Simulation summary

ωB97M-V/SMD//B3LYP-D4 with no outer waters and a literature proton hydration energy run on [Cu(C₆H₆O₇)(H₂O)₃] = [Cu(C₆H₅O₇)(H₂O)₃]⁻ + H⁺ in aqueous solution, ligand, in any protonation state: citrate (remark: this method missed its lab check; the method's mean absolute error on like measurements is 4.1 log units) finished: acid dissociation constant (pKa) at 25 °C = 3.5, standard Gibbs free energy of reaction at 25 °C = 20.2 kJ/mol
ωB97M-V/SMD//B3LYP-D4 with 12 explicit outer waters plus a DLPNO-CCSD(T) correction found without them run on acid dissociation [Pd(NH₃)₂(H₂O)₂]²⁺ ⇌ [Pd(NH₃)₂(OH)(H₂O)]⁺ + H⁺ in water (remark: the same calculation in ωB97M-V/SMD missed its lab check; the method's mean absolute error on like measurements is 1.9 log units) finished: acid dissociation constant (pKa) at 25 °C = 2.5
PBE0-D3(BJ)/SMD//B3LYP-D4 with no outer waters and a literature proton hydration energy run on acid dissociation [V(OH)(H₂O)₅]²⁺ ⇌ [V(OH)₂(H₂O)₄]⁺ + H⁺ in water (remark: the same calculation in ωB97M-V/SMD missed its lab check; the method's mean absolute error on like measurements is 4.1 log units) finished: acid dissociation constant (pKa) at 25 °C = 2.2
PBE0-D3(BJ)/SMD//B3LYP-D4 with 12 explicit outer waters run on [Ru(C₆H₅O₇)(H₂O)₃] = [Ru(C₆H₅O₇)(OH)(H₂O)₂]⁻ + H⁺ in aqueous solution, ligand, in any protonation state: citrate (remark: the same calculation in ωB97M-V/SMD missed its lab check; the method's mean absolute error on like measurements is 2.2 log units) finished: acid dissociation constant (pKa) at 25 °C = 3.3